DFT results

Ca$_2$ScZrSb$_4$ (space group P2/m, no. 10) was studied in r2SCAN+rVV10, where its rigidity modulus equals 27.0 GPa, its Young's modulus (Y) equals 70.0 GPa, its ν equals 0.30, its D$_{calc}$ equals 5.19 g/cm^3, its bulk modulus (K) equals 57.0 GPa and its Ranganathan–Ostoja-Starzewski anisotropy index equals 2.6.
CeB$_4$ (cerium tetraboride) (space group P4/mbm, no. 127) was studied in r²SCAN, where its rigidity modulus equals 176 GPa, its Young's modulus (Y) equals 398 GPa, its ν equals 0.13, its D$_{calc}$ equals 5.80 g/cm^3, its bulk modulus (K) equals 180 GPa and its Ranganathan–Ostoja-Starzewski anisotropy index equals 0.09. In the lab, it shows a density of 5.74 g/cm³ (theoretical density).
Y$_4$Rh$_3$Pd (space group P4/mmm, no. 123) was studied in r²SCAN, where its rigidity modulus equals 33.3 GPa, its Young's modulus (Y) equals 90.8 GPa, its ν equals 0.36, its D$_{calc}$ equals 7.89 g/cm^3, its bulk modulus (K) equals 111 GPa and its Ranganathan–Ostoja-Starzewski anisotropy index equals 0.04.
Sc$_3$HfZr$_2$ (space group Pmmn, no. 59) was studied in r²SCAN, where its rigidity modulus equals 28.9 GPa, its Young's modulus (Y) equals 76.2 GPa, its ν equals 0.32, its D$_{calc}$ equals 5.76 g/cm^3, its bulk modulus (K) equals 69.3 GPa and its Ranganathan–Ostoja-Starzewski anisotropy index equals 2.5.
CrRh$_2$Te$_4$ (space group C2/m, no. 12) was studied in r²SCAN, where its rigidity modulus equals 35.5 GPa, its Young's modulus (Y) equals 89.9 GPa, its ν equals 0.27, its D$_{calc}$ equals 7.80 g/cm^3, its bulk modulus (K) equals 60.2 GPa and its Ranganathan–Ostoja-Starzewski anisotropy index equals 0.57.
ScZr3Fe8 (space group R3m) was studied in r²SCAN, where its rigidity modulus equals 81.9 GPa, its Young's modulus (Y) equals 204 GPa, its ν equals 0.24, its D$_{calc}$ equals 7.15 g/cm^3, its bulk modulus (K) equals 133 GPa and its Ranganathan–Ostoja-Starzewski anisotropy index equals 0.11.
tetragonal AlCrSbO₆ (space group P4₂nm) was studied in r2SCAN+U, where its rigidity modulus equals 111 GPa, its Young's modulus (Y) equals 288 GPa, its ν equals 0.30, its D$_{calc}$ equals 5.50 g/cm^3, its bulk modulus (K) equals 233 GPa and its Ranganathan–Ostoja-Starzewski anisotropy index equals 1.2.
Ti$_3$TaIn$_2$ (space group P4/mmm, no. 123) was studied in r²SCAN, where its rigidity modulus equals 54.5 GPa, its Young's modulus (Y) equals 140 GPa, its ν equals 0.29, its D$_{calc}$ equals 8.25 g/cm^3, its bulk modulus (K) equals 110 GPa and its Ranganathan–Ostoja-Starzewski anisotropy index equals 1.8.